DFT results

a free-standing (111) film of 5 cation layers cut from non-polar orthorhombic (Pbcn) HfO2, indexed on a 4.9 × 5.7 × 5.2 Å cell, bare
functional: r²SCAN+rVV10
remark: this method missed its lab check
relative change in interlayer spacing from the bulk value for cation layers 1 and 2 (layer 1 at the surface, mean of the two faces): -0.2 %
relative change in interlayer spacing from the bulk value for cation layers 2 and 3 (layer 1 at the surface, mean of the two faces): 0.1 %